Simulation summary

We ran HSE06 on Y2MnCrO6 in P21/c and found that its magnitude of the largest Mn magnetic moment within atomic spheres is 3.28 Bohr magnetons and its magnitude of the largest Cr magnetic moment within atomic spheres is 2.39 Bohr magnetons.
We ran r²SCAN on CoNiSi in Pnma and found that its DOS(E_F) is 0.59 per eV per atom.